First-principles data

WMoS4 in P-6m2, P-6m2 order with 50% unlike pairs; PET-OMAD-S (machine-learned potential) (remark: doubtful: it includes the strain energy of another functional's geometry); formation energy -0.95 eV/atom